At the r2SCAN level, a film with its surfaces parallel to the (11-20) planes of AgCu$_{2}$ (about 8 Å thick ({211} on the underlying cubic axes)) shows a calculated band gap of 0.00 eV.